MgPt2AlGa (Fmm2) by PBEsol => mean density of states in a window of roughly ±0.4 eV centred on E_F 0.372 states/eV per atom, MgPt2Ga2–MgPt2Al2 mixing energy (Pmmn endmembers as reference) -1.786 meV per atom
ThBrCl (P21/m), Se(Br), 1 in 8 by optB86b-vdW => mean density of states in a window of roughly ±0.4 eV centred on E_F 0.492 states/eV per atom
HfTaSnS6 (P3m1), v(Ta)^{×}, 36-atom cell by MS-B86bl => mean density of states in a window of roughly ±0.4 eV centred on E_F 0.197 states/eV per atom
W2Ru5Ir (I4/mmm) by r2SCAN => mean density of states in a window of roughly ±0.4 eV centred on E_F 0.742 states/eV per atom
ScNbPd14 (P4/mmm), v(Pd)^{×} (site 4 of 5), 32-atom cell by OFR2 => mean density of states in a window of roughly ±0.4 eV centred on E_F 0.979 states/eV per atom
CoPt4Ni3Si4 (Pm), H(i)^{×}, 24-atom cell by r2SCAN+SOC => mean density of states in a window of roughly ±0.4 eV centred on E_F 0.247 states/eV per atom
rhombohedral Sb (R-3m), Sc(Sb), 6.25% Sc by r2SCAN+SOC => mean density of states in a window of roughly ±0.4 eV centred on E_F 0.184 states/eV per atom
Sc2AgAl2 (P4/mbm) by r2SCAN => mean density of states in a window of roughly ±0.4 eV centred on E_F 0.659 states/eV per atom
CaAu2In2 (P-1) by r2SCAN+SOC => mean density of states in a window of roughly ±0.4 eV centred on E_F 0.291 states/eV per atom
Ti5Rh3 (P63/mcm), v(Rh)^{×}, 32-atom cell by PBEsol => mean density of states in a window of roughly ±0.4 eV centred on E_F 1.279 states/eV per atom
Nb2MoW3Cr2N4 (I4mm) by SCAN+rVV10 => mean density of states in a window of roughly ±0.4 eV centred on E_F 0.321 states/eV per atom, DOS spin polarization near E_F 4.54 %, maximum site-projected spin moment 2.127 μ_B
Cr3Si-type Nb3Si, Ga(Si), 1 in 8 by PBEsol => mean density of states in a window of roughly ±0.4 eV centred on E_F 1.079 states/eV per atom